Simulation summary

DFT (PBEsol) predicts that a Te-on-P substitution in GaP (site fraction 1/16) has a substitution energy E$_{sub}$ of 1.53 eV. PET-OMAD-S (machine-learned potential) predicts that a Pb-on-Li substitution in CuLi$_{2}$P (#194) (site fraction 1/16) has a substitution energy E$_{sub}$ of 2.72 eV. PET-OMat-S (machine-learned potential) gives Mo substituting for Nb (site 2 of 2) in HfNb3C4 (R-3m) (1 in 12) a substitution energy E$_{sub}$ of 1.33 eV. MACE-MPA-0 (machine-learned potential) gives a B-on-N substitution (site 1 of 6) in ZrHfN$_{2}$ (#6) (site fraction 1/12) a substitution energy E$_{sub}$ of 1.88 eV. DFT (PBE) predicts that Re substituting for Ta in W2Ta (P-3m1) (1 in 9) (remark: doubtful) has a substitution energy E$_{sub}$ of -0.05 eV. DFT (PBEsol) predicts that Ge substituting for As (site 1 of 4) in Ga5PAs4 (Cm) (1 in 20) (remark: doubtful) has a substitution energy E$_{sub}$ of 1.08 eV. PET-OMat-S (machine-learned potential) predicts that a Ti-on-Hf substitution in PtHfSe$_{3}$Te (#156) (site fraction 1/4) (remark: doubtful: it includes the strain energy of another functional's geometry) has a substitution energy E$_{sub}$ of 0.86 eV. DFT (PBE) predicts that Bi substituting for Ge in A15 Nb3Ge (Pm-3n) (1 in 8) has a substitution energy E$_{sub}$ of 1.35 eV. MACE-MPA-0 (machine-learned potential) predicts that Pb substituting for Sb (site 2 of 2) in a sheet of GeSb2SeTe3 (under +1% of biaxial strain in its plane, 1 in 8) has a substitution energy E$_{sub}$ of -0.39 eV. DFT (PBE) predicts that a Mn-on-Ru substitution in AlAgRhRu (#216) (site fraction 1/8) has a substitution energy E$_{sub}$ of -0.78 eV. DFT (r2SCAN) gives a Bi-on-S substitution in LuNaS$_{2}$ (#166) (site fraction 1/14) a substitution energy E$_{sub}$ of 4.93 eV. SCAN gives Al substituting for C in C (Fd-3m) (1 in 54) (remark: doubtful: it includes the strain energy of another functional's geometry) a substitution energy E$_{sub}$ of 7.82 eV. PBE+rVV10L predicts that substitutional Pt in hcp Os (site fraction 1/36) (remark: doubtful: it includes the strain energy of another functional's geometry) has a substitution energy E$_{sub}$ of 0.35 eV. PBE+D3 predicts that a Mg-on-Li substitution in LiBC (#194) (site fraction 1/18) (remark: doubtful: it includes the strain energy of another functional's geometry) has a substitution energy E$_{sub}$ of 0.91 eV. MACE-MPA-0+D3(BJ) (machine-learned potential) gives a Co-on-Ni substitution in Bi$_{2}$NiPdY$_{2}$ (#160) (site fraction 1/4) a substitution energy E$_{sub}$ of 0.73 eV. DFT-LDA predicts that Bi substituting for Ti in TiMoS3Se (P3m1) (1 in 4) (remark: doubtful: it includes the strain energy of another functional's geometry) has a substitution energy E$_{sub}$ of 5.11 eV. DFT (PBEsol) gives Pb substituting for Al (6-fold site) in Al2O3 (R3m) (1 in 14) a substitution energy E$_{sub}$ of 6.38 eV. optB88-vdW gives a Hg-on-Al substitution (site 4 of 5) in Al$_{10}$MoW (#149) (site fraction 1/30) (remark: doubtful: it includes the strain energy of another functional's geometry) a substitution energy E$_{sub}$ of 1.77 eV. SevenNet-0 (machine-learned potential) gives a Pb-on-In substitution in Al$_{3}$GaInN$_{5}$ (#160) (site fraction 1/4) a substitution energy E$_{sub}$ of 1.83 eV. MACE-MPA-0 (machine-learned potential) predicts that a vanadium-on-Hf substitution in Ti$_{2}$ZrHfN$_{4}$ (#65) (site fraction 1/4) has a substitution energy E$_{sub}$ of 1.52 eV. DFT (PBEsol) predicts that a N-on-B substitution in RuB$_{2}$ (#59) (site fraction 1/16) has a substitution energy E$_{sub}$ of 1.25 eV. DFT-LDA predicts that a S-on-P substitution (next to 6 Os and 3 Zr) in OsZrP (#157) (site fraction 1/9) (remark: doubtful: it includes the strain energy of another functional's geometry) has a substitution energy E$_{sub}$ of 0.66 eV. PET-OMat-S (machine-learned potential) gives a Cu-on-Ni substitution (site 1 of 2) in Ni$_{3}$CoSi$_{8}$ (#65) (site fraction 1/6) a substitution energy E$_{sub}$ of 1.71 eV. MACE-MPA-0 (machine-learned potential) gives a Ni-on-Co substitution in Al$_{4}$Cu$_{2}$CoIr (#35) (site fraction 1/4) a substitution energy E$_{sub}$ of -0.08 eV.